First-principles data

Within DD-PBE0 on HSE06 geometries, a magnesium–beryllium defect pair (MgAl–BeAl) in wurtzite aluminium nitride (q = 0, S = 1, approximate C1 symmetry) is found to have a net spin magnetization summed over all Al sites of 0.01 electrons, a net spin magnetization summed over all Be sites of 0.01 electrons, a net spin magnetization summed over all Mg sites of 0.03 electrons and a net spin magnetization summed over all N sites of 1.95 electrons. Within DD-PBE0 on HSE06 geometries, a hafnium–calcium defect pair (HfAl–CaAl) in sapphire (aluminium oxide) (q = +2, S = 1, approximate C1 symmetry) is found to have a net spin magnetization summed over all Al sites of -0.04 electrons, a net spin magnetization summed over all Ca sites of 0.03 electrons, a net spin magnetization summed over all Hf sites of 0.00 electrons and a net spin magnetization summed over all O sites of 2.01 electrons.